Formula & Symmetry & System & Theory & Remark & Result \\
\hline
Sc3Cu2Ga9 & Immm & - & PET-OMAD-S (machine-learned potential) & - & energy of formation -0.45 eV/atom \\
FeSr$_{2}$AsO$_{6}$ & I4/m, No. 87 & Mn$_\text{Fe}$ defect, 1-in-4 replacement & DFT (PBEsol) & not the ground state & lattice constant a 5.395 Å; lattice constant c 7.777 Å; mean distance from the doped site to its 6 nearest neighbours 1.979 Å; change in volume per atom -0.239 % \\
Ti2Sn & P63/mmc & Ag substituting for Sn, 1 in 12 & r2SCAN meta-GGA & - & lattice constant a 4.719 Å; lattice constant c 5.631 Å; mean distance from the doped site to its 11 nearest neighbours 2.910 Å; change in volume per atom -0.255 % \\
PdCu3N & Pm-3m & Pb substituting for Pd, 1 in 8 & rev-vdW-DF2 & doubtful: it includes the strain energy of another functional's geometry & substitution energy 2.08 eV \\